Compound	Symmetry	System	expt.	Method	Remark	Result
α-cristobalite-like CO2	P41212	-	-	PET-OMat-S (machine-learned potential)	-	lowest optical phonon at the zone centre (negative if imaginary) 158.3 cm⁻¹
Cd2NiH4	Cmmm	-	-	PET-OMat-S (machine-learned potential)	-	lowest optical phonon at the zone centre (negative if imaginary) -507.6 cm⁻¹
CsRbAl2Cl6	F-43m	-	-	PET-OMat-S (machine-learned potential)	-	lowest optical phonon at the zone centre (negative if imaginary) 21.14 cm⁻¹
CoNi2Pd	Cmmm	-	-	MACE-MPA-0 (machine-learned potential)	-	lowest optical phonon at the zone centre (negative if imaginary) 101.3 cm⁻¹
rock-salt TiN	Fm-3m	(001)-plane biaxial strain: +1.5%	-	PBEsol	-	lowest optical phonon at the zone centre (negative if imaginary) 487.1 cm⁻¹
WS2	P63/mmc	(0001)-plane biaxial strain: +2%	-	LDA	-	lowest optical phonon at the zone centre (negative if imaginary) 30.39 cm⁻¹
ThGa12	Fm-3m	-	-	PET-OMat-S (machine-learned potential)	-	lowest optical phonon at the zone centre (negative if imaginary) -80.07 cm⁻¹
ordered LiCl0.75Br0.25	Cmmm	-3% uniaxial deformation along [100], cell otherwise fixed	-	vdW-DF2	-	lowest optical phonon at the zone centre (negative if imaginary) 91.04 cm⁻¹
SnS2	Fd-3m	-	-	PBEsol	-	lowest optical phonon at the zone centre (negative if imaginary) 56.46 cm⁻¹
WZ AlAs	-	-	-	PET-OMAD-S (machine-learned potential)	-	lowest optical phonon at the zone centre (negative if imaginary) 63.43 cm⁻¹
GaAl6NAs6	Imm2	-	-	PET-OMAD-S+D3(BJ) (machine-learned potential)	-	lowest optical phonon at the zone centre (negative if imaginary) 50.29 cm⁻¹
InTe	Pnnm	-	-	PET-MAD-S 1.6 (machine-learned potential)	doubtful: it relaxed to a cell whose proportions differ from the given one's by over 8%	lowest optical phonon at the zone centre (negative if imaginary) 35.70 cm⁻¹
WO3	Pm-3m	-	-	LDA	doubtful	lowest optical phonon at the zone centre (negative if imaginary) -239.5 cm⁻¹
PdPtNi	P3m1	-	-	MACE-MPA-0 (machine-learned potential)	-	lowest optical phonon at the zone centre (negative if imaginary) 73.78 cm⁻¹
HfO2	P42/nmc	-	-	WC	-	lowest optical phonon at the zone centre (negative if imaginary) 89.14 cm⁻¹
half-Heusler MnPtSn	F-43m	-	-	r2SCAN	-	lowest optical phonon at the zone centre (negative if imaginary) 158.1 cm⁻¹
Ni5AuSn2	Amm2	-	-	PET-OMat-S (machine-learned potential)	-	lowest optical phonon at the zone centre (negative if imaginary) 63.38 cm⁻¹
SnO2	P6222	-	SnO2 (rutile, P42/mnm): electronic permittivity = 4	PBEsol	-	lowest optical phonon at the zone centre (negative if imaginary) -93.83 cm⁻¹; mean electronic relative permittivity 3.055
CdHgSTe	P3m1	(0001)-plane biaxial strain: +1%	-	Stillinger-Weber (force field)	-	lowest optical phonon at the zone centre (negative if imaginary) 55.59 cm⁻¹
tetragonal SrTiO3	I4/mcm	-	-	r2SCAN	-	lowest optical phonon at the zone centre (negative if imaginary) -86.24 cm⁻¹
anatase TiO2	I41/amd	(001)-plane biaxial strain: -1%	-	Buckingham (force field)	-	lowest optical phonon at the zone centre (negative if imaginary) 222.1 cm⁻¹
CdCu3O4	P3m1	-	-	MACE-MPA-0 (machine-learned potential)	-	lowest optical phonon at the zone centre (negative if imaginary) 33.68 cm⁻¹
LaLu2SbO6	R32	-	-	SevenNet-0 (machine-learned potential)	-	lowest optical phonon at the zone centre (negative if imaginary) -111.4 cm⁻¹
wurtzite InSb	P63mc	+1.6% uniaxial strain along [1-100]	-	PET-OMat-S (machine-learned potential)	-	lowest optical phonon at the zone centre (negative if imaginary) 31.17 cm⁻¹
ordered Sn0.25Si0.25Ge0.5	Pmm2	at a pressure of 1 GPa	-	PET-MAD-S 1.6 (machine-learned potential)	-	lowest optical phonon at the zone centre (negative if imaginary) 74.45 cm⁻¹
Cd3Mg3S5Se	Pmm2	-	-	SevenNet-0 (machine-learned potential)	-	lowest optical phonon at the zone centre (negative if imaginary) 45.41 cm⁻¹
SnZrO3	P4mm	-	-	SevenNet-l3i5 (machine-learned potential)	-	lowest optical phonon at the zone centre (negative if imaginary) -122.0 cm⁻¹
CuGa5Se8	F-43m	with the lattice vectors of CuAl5Se8	-	PBEsol	-	lowest optical phonon at the zone centre (negative if imaginary) 40.03 cm⁻¹
PdAu2Cu3Sn2	Pm	-	-	PET-OMat-S (machine-learned potential)	-	lowest optical phonon at the zone centre (negative if imaginary) 46.13 cm⁻¹
K3Ta2NbO9	P4/mmm	under +4.5% shear between [100] and [001]	-	PBEsol	-	lowest optical phonon at the zone centre (negative if imaginary) -170.5 cm⁻¹
1T-TaSe2	P-3m1	-	-	PBE+D3(BJ)	-	lowest optical phonon at the zone centre (negative if imaginary) 156.1 cm⁻¹
Hg6S3Se2Te	P3m1	-	-	Stillinger-Weber (force field)	-	lowest optical phonon at the zone centre (negative if imaginary) 22.46 cm⁻¹